DFT results

With r2SCAN, we obtain for ordered Mg<sub>0.5</sub>Zn<sub>0.5</sub>Te<sub>0.5</sub>Se<sub>0.5</sub> (R3m, #160) an explicit (electron-phonon) part of the temperature derivative of the energy gap at 300 K of -0.56 meV/K, an electron-phonon zero-point renormalization of the band gap (fixed lattice) of -78 meV and a fixed-lattice el-ph ΔE<sub>g</sub>(300 K) including ZPR of -208 meV.

Calculations on rock-salt magnesium selenide with r2SCAN yield a lattice dilation term of the bandgap temperature coefficient at 300 K of -0.10 meV/K, an implicit (lattice dilation) part of the zero-point bandgap correction of -13 meV and a band gap shift at 300 K due to zero-point and thermal lattice expansion of -34 meV.